Nb₅V(110) (C2/m, #12), 6.1 Å film by r2SCAN+SOC -> DOS near EF (about ±0.2 eV) 1.239 states/eV per atom
BeSe₂ (Pa3̄, #205) by DFT (PBEsol) -> volume per atom 17 Å^3/atom